DFT results

- ordered Ge₀.₅Sn₀.₅I₂, Ag_Sn defect in a sheet, 25% Ag doping: rSCAN work function 6.00 eV
- CrB-type VB (Cmcm), (001) surface, 8.9 Å film: DFT (PBE) work function 3.93 eV
- GeSi3C3Sn (P3m1), (11-20) surface, 5.1 Å film: DFT (PBE) work function 4.51 eV
- Fe₃Mn₂ (C2/m), (100)-oriented surface, 3.5-Å-thick slab: DFT-LDA (remark: doubtful) work function 4.97 eV
- FeMoP (Pnma), (010)-oriented surface, 5.5-Å-thick slab: DFT (PBE) (remark: doubtful) work function 4.56 eV
- Li, (0001) film, about 10 Å thick: DFT (PBEsol) work function 3.39 eV
- ordered Hf₀.₅Ti₀.₅N (Pmmn), (010)-oriented surface, 4.4-Å-thick slab: DFT (PBE) work function 2.06 eV
- Au (Fm-3m), (111) surface, 9.4 Å film: DFT (PBEsol) work function 5.28 eV; vs experimental value: work function 5.3 eV (single crystal, (111) face)
- B₄V₃ (Immm), (100)-oriented surface, 7.4-Å-thick slab: DFT (PBE) work function 4.55 eV
- CdLi, (111) slab, ~8 Å thick, outermost Cd replaced by Zn: PBE+D3(BJ) work function 2.71 eV
- ordered Ge₀.₅Si₀.₅C (R3m), (112̄0)-oriented surface, 6.3-Å-thick slab: DFT (PBEsol) work function 4.76 eV
- CTi, (001) slab, with a thickness of about 13 Å: DFT (PBE) work function 4.51 eV
- NTa (P6̄2m), (101̄0)-oriented surface, 16.6-Å-thick slab: DFT (PBE) work function 4.38 eV; vs experimental value: NTa (phase not stated): work function 4.3 eV (film, approximate, gate metal)
- BiGeSbSe₄, Mg_Sb defect in a sheet, 1 of 4 replaced: DFT (PBE) (remark: doubtful) work function 5.41 eV
- Te₂W, I_Te defect in a sheet, in-plane strain ε_xx = ε_yy = +2%, 12.5% I: DFT (PBEsol) (remark: doubtful) work function 3.73 eV
- GeNiPdSi (Pmn2₁), (010)-oriented surface, 17.2-Å-thick slab: DFT (PBE) work function 4.71 eV
- NTi₂ (R3̄m), (112̄0)-oriented surface, 7.5-Å-thick slab: DFT (PBEsol) work function 3.29 eV
- NiSi2 (Fm-3m), (111) surface, 18.7 Å film: DFT (PBEsol) work function 4.57 eV; vs experimental value: NiSi2 (Fm-3m): work function 5.03 eV
- ordered InP₀.₅Sb₀.₅ (R3̄m), (112̄0)-oriented surface, 6.0-Å-thick slab: DFT (PBE) work function 4.10 eV
- La, (0001) film, about 9 Å thick: DFT (PBE) work function 3.09 eV
- TiGeSi (Fdd2), (110) surface, 10.6 Å film: DFT-LDA work function 4.49 eV
- WC-type NNb, (112̄0)-oriented surface, 8.9-Å-thick slab: DFT (PBEsol) work function 4.14 eV; vs experimental value: NNb (phase not stated): work function 3.92 eV
- IrSiTa (Pnma), (010)-oriented surface, 7.6-Å-thick slab: optB88-vdW work function 5.15 eV
- CuI₈Ni₃ (C2/m), ultrathin sheet, number of layers: 1: PBE+D3(BJ) work function 5.26 eV
- L11 PtPd (R-3m), (11-20) surface, 9.6 Å film: DFT-LDA work function 5.37 eV
- CuO (P4₂/mmc), (101)-oriented surface, 12.8-Å-thick slab: DFT (PBE) work function 5.42 eV; vs experimental value: CuO (C2/c): work function 5.34 eV (photoemission)
- Co, (111) slab, ~8 Å thick, outermost Co replaced by Pd: DFT (PBE) work function 5.03 eV
- FeNaO₂ (R3̄m), (112̄0)-oriented surface, 7.1-Å-thick slab: RPBE work function 2.99 eV
- IrSi₂Ti (Pmc2₁), (010)-oriented surface, 9.3-Å-thick slab: LDA+SOC work function 5.00 eV
- ordered Sb₂Se₁.₅Te₁.₅ (C2/m), (010)-oriented surface, 6.2-Å-thick slab: DFT (PBEsol) work function 4.78 eV
- Sb, (0001) slab, ~7 Å thick, outermost Sb replaced by Sn: LDA+SOC work function 4.53 eV
- AuCa₆Mg (C2/m), (010)-oriented surface, 8.7-Å-thick slab: DFT (PBEsol) work function 2.84 eV